First-principles data

formula	system	theory	remark	Arrhenius activation energy of the surface reaction starting from the adsorbed state at 250 °C [eV]	decadic logarithm of the rate coefficient in s⁻¹ for reaction out of the adsorbed state at 250 °C	log10 of the back-reaction rate constant in s⁻¹ at 250 °C	base-10 logarithm of the reactive sticking coefficient, 250 °C
methylated amorphous SiO2 as a model for SiOCH, with 2.8 Si–CH3 nm⁻² and 1.4 OH nm⁻²	reaction OH* + MeSO3H → O3SMe* + H2O (MeSO3H = methanesulfonic acid), 1.45 nm² cell, gas at 10 Pa	transition-state theory on ωB97M-V//r²SCAN+rVV10	r2SCAN+rVV10 missed its lab check on sticking probabilities; a higher saddle may lie on the way; a lower path may exist; one patch of a glass that a learned potential made; the saddle covers only part of the step; the slab may have a lower form	0.93	3.4	4.7	-5.7